Calculated properties

| Crystal | Space group | Method | Debye average elastic wave velocity (v_m) [km/s] | max. P-wave velocity V_P over all directions [km/s] | min. single-crystal sound speed (all directions) [km/s] | Polycrystalline specific acoustic impedance ρv_L [MRayl] | Minimum lattice thermal conductivity at 300 K (Cahill model) [W/(m K)] |
|---|---|---|---|---|---|---|---|
| BaSr₇Ti₄Tc₄O₂₄ | P4/mmm, #123 | r2SCAN meta-GGA | 4.75 | 7.72 | 4.13 | 43.9 | 1.32 |
| wurtzite BeO | - | r2SCAN meta-GGA | 8.19 | 12.86 | 7.00 | 36.9 | 1.95 |